According to r2SCAN+rVV10, a 3-atom Pt cluster on Ru(0001), with a quarter layer of O in hcp hollows (2×2) (lowest form found, unreacted with the surface) (remark: this method missed its lab check; rests on an intact structure that is metastable against reacting with the surface; the program warned about an electronic state; the slab's magnetism may be an artefact) has a binding energy of one atom to the rest of the adsorbed cluster, relative to an isolated adatom (positive if bound) of 0.72 eV.
According to r2SCAN+rVV10, 5-atom Al cluster supported on α-cristobalite SiO$_{2}$(101) with a single-silanol density of 4.9 nm⁻² (lowest-lying isomer found, unreacted with the support) (remark: this method missed its lab check; may include a change of the surface itself; rests on an intact structure that is metastable against reacting with the surface) has a binding energy of one atom to the rest of the adsorbed cluster, relative to an isolated adatom (positive if bound) of 2.09 eV.
According to r2SCAN+rVV10, a 5-atom Cu cluster on bare TiN(111), ending in Ti (lowest form found, unreacted with the surface) (remark: this method missed its lab check; a larger cell may hold a lower, longer shape; the program warned about an electronic state; the slab's magnetism may be an artefact) has a binding energy of one atom to the rest of the adsorbed cluster, relative to an isolated adatom (positive if bound) of 0.37 eV.
According to r2SCAN+rVV10, a 3-atom Ag cluster adsorbed on Si(111) whose top Si atoms each carry one CH$_{3}$ (lowest-lying isomer found, unreacted with the support) (remark: this method missed its lab check; may include a change of the surface itself) has a binding energy of one atom to the rest of the adsorbed cluster, relative to an isolated adatom (positive if bound) of 1.04 eV.
According to rev-vdW-DF2, a 5-atom Cu cluster on β-Si3N4(10-10) with 4.5 NH2 and 4.5 NH per nm² (lowest form found, unreacted with the surface) (remark: the same calculation in r2SCAN+rVV10 missed its lab check; may include a change of the surface itself; an atom lies within the surface) has a binding energy of one atom to the rest of the adsorbed cluster, relative to an isolated adatom (positive if bound) of 1.23 eV.